RuCoNiAl (I-4m2), (100) surface, 7.2 Å film by HSE06 hybrid DFT -> calculated electronic band gap 0.00 eV
Sn2S3Se (Cm), two-dimensional crystal, 1-layer-thick film by rev-vdW-DF2 -> calculated electronic band gap 1.00 eV